Within hybrid DFT (HSE06), the (Sn<sub>Si</sub>–C<sub>O</sub>) defect complex in alpha-quartz silicon dioxide (space group P3<sub>2</sub>21) (charge +1, spin 1/2, about C1 symmetry, nucleus: O with 2 Si at 1.62 Å, 3.04 Å from the atom with the most spin) (remark: this charge is never the stable one) is found to have a principal ¹⁷O hyperfine value (smallest in size) of -8.31 MHz, a principal ¹⁷O hyperfine value (middle in size) of -8.49 MHz, a principal ¹⁷O hyperfine value (largest in size) of -11.6 MHz and a core-polarization part of the isotropic ¹⁷O hyperfine coupling of 0.44 MHz.
Within hybrid DFT (HSE06), the (N<sub>i</sub>–Si<sub>Hf</sub>) defect complex in monoclinic hafnium dioxide (space group P2<sub>1</sub>/c) (charge 0, spin 1/2, about C1 symmetry, nucleus: O with 1 N at 1.33 Å and 2 Hf at 2.14 to 2.15 Å, 1.33 Å from the atom with the most spin) (remark: this charge is never the stable one) is found to have a principal ¹⁷O hyperfine value (smallest in size) of 17.6 MHz, a principal ¹⁷O hyperfine value (middle in size) of 19.7 MHz, a principal ¹⁷O hyperfine value (largest in size) of -78.7 MHz and a core-polarization part of the isotropic ¹⁷O hyperfine coupling of 25.0 MHz.